First-principles data

Calculations on an ordered monolayer of the sulfonic acid C18H38O3S (R-SO3H → RSO3* + H*, R = octadecyl, H* on a surface anion) on clean anatase TiO2(101) surface with rev-vdW-DF2 (remark: not checked against measurements; a small difference, which magnifies errors) yield a ΔE_rxn per additional molecule for a coverage change from 2.58 to 3.45 nm⁻² (exothermic if negative) of -2.9 eV and a ΔE_rxn per additional molecule for a coverage change from 3.45 to 5.17 nm⁻² (exothermic if negative) of -2.4 eV.